Computed values

| compound | symmetry | system | theory | remark | result |
|---|---|---|---|---|---|
| uncoated RuO$_{2}$(110) substrate | - | ordered monolayer of the amine C12H27N (R-NH2 → RNH2*, R = dodecyl), areal density 2.55 nm⁻², 1-molecule supercell | rev-vdW-DF2 | not checked against measurements; r2SCAN+rVV10's magnetism here may be an artefact; without spin, though the layer may be magnetic | energy change per molecule on reaction of the gas with the uncoated surface (negative if energy is released) -3.04 eV; energy change per unit area on reaction of the gas with the uncoated surface (negative if energy is released) -7.7 eV/nm² |
| perovskite SrTiO3 with 4 Ba for Sr in 8 formula units | - | one quasi-random cell, (111) film at 0% biaxial strain, space group Cc, pseudocubic axes a ≤ b ≤ c, single domain at 0 K and fixed strain | r²SCAN+rVV10 with PBEsol's Born charges and ε∞ | this method missed its lab check; for one orientation of the dopants; seems to include a switch that may be irreversible; the cell is polar, so this may be a frozen ferroelectric's response; r2SCAN+rVV10 missed a lab check of how strain shifts anatase's soft mode; omits the quantum motion that keeps real SrTiO3 non-polar | out-of-plane induced polarization at 1 MV/cm (softer sense) 45.19 μC/cm2; energy-storage density W at 1 MV/cm normal to the film in the softer sense 3.70 J/cm³ |
| fluorine-terminated rutile SnO$_{2}$(110) at 9.3 F nm⁻² | - | reaction Sn(C2H5)3* + F* + C2H6(g) → Sn(C2H5)4* + HF(g) at a top Sn atom (originally bonded to 5 O and 1 F), in-plane supercell area: 1.29 nm2 | rev-vdW-DF2//r²SCAN+rVV10 | not checked against measurements; a state may be metastable; sensitive to the slab's thickness | ΔE of ligand uptake 2.26 eV |
| amorphous In-Ga-Zn-O (In:Ga:Zn = 1:4:1) | - | O atom (bonded to 2 Ga and 1 Zn; 2.86 Å from the defect) at an O vacancy (charge +2; the missing O was bonded to 2 Ga and 2 Zn; nearest metals Ga at 2.0 Å, Zn at 2.4 Å, Ga at 2.8 Å, Zn at 2.9 Å and Zn at 3.3 Å) | LAK on r²SCAN geometries | such values missed their lab check; a learned potential made the glass | ¹⁷O C_Q 5.66 MHz |
| amorphous In-Ga-Zn-O (In:Ga:Zn = 10:1:1) | - | In atom (bonded to 4 O; to 5 O without the defect; 2.42 Å from the defect) at an O vacancy (charge 0; the missing O was bonded to 3 In and 1 Ga; nearest metals Ga at 1.7 Å, In at 1.9 Å, In at 2.4 Å, In at 2.9 Å and In at 3.5 Å) | HSE06 on r²SCAN geometries | such values missed their lab check, which had only other elements; a learned potential made the glass | C_Q(¹¹⁵In) 234 MHz |
| MgCp2 adsorbed on bare TiN(111), ending in Ti | - | coverage 1.08 per nm², reacted: split into MgC10H6 (on Ti) and 4 × H (on Ti), 1 Mg-C and 4 C-H bonds opened | vdW-DF2 | the same calculation in r2SCAN+rVV10 missed its lab check; other products may be lower | energy of reactive adsorption from the gas phase, negative for exothermic adsorption -7.45 eV |
| Mo3Si | Pm-3n | Na migration by the vacancy mechanism, on Mo's site, paired with a vacancy of Mo, rich limits set by the pure elements or spontaneous vacancies, ignoring other compounds | RPBE on r²SCAN geometries | the same calculation in r2SCAN missed its lab check; diffusion in real samples may be far faster | activation energy for diffusion including vacancy formation in the molybdenum-rich limit 4.29 eV; activation energy for diffusion including vacancy formation in the silicon-rich limit 3.88 eV |
| gallium zinc oxide (amorphous, 1 Ga per 5 Zn) | - | Zn atom (bonded to 4 O; 3.19 Å from the defect) at an O vacancy holding two H (charge 0; as two H on metals; the missing O was bonded to 1 Ga and 3 Zn; nearest metals Ga at 1.8 Å, Zn at 2.0 Å, Zn at 2.7 Å, Zn at 2.8 Å and Zn at 3.1 Å) | r²SCAN | not checked against measurements; a learned potential made the glass; with the core hole its sign may differ | ΔE$_{B}$(Zn 1s, initial state) with respect to the pristine-film Zn average -0.13 eV; ΔE$_{B}$(Zn 1s, initial state) with respect to the same site in the defect-free cell 0.02 eV |